Computed values

With r²SCAN, we obtain for YPO4 (P21/c) an ε_elec from r2SCAN of 3.28.